Computed values

1. clean m-HfO2(-111), etch step *HfF + HF(g) → *HfF-F + H (on 1 O) (HF splitting its H-F bond; once the site has reacted with 1 HF), 1.31 nm² cell: r²SCAN+rVV10 (remark: the saddle covers only a later part of the step) Bader atomic charge of the reacting hafnium atom in the transition-state structure 2.77 e, Bader atomic charge of the reacting oxygen atom in the transition-state structure -1.32 e, Bader atomic charge of the reacting fluorine atom in the transition-state structure -0.78 e, Bader atomic charge of the reacting hydrogen atom in the transition-state structure 0.63 e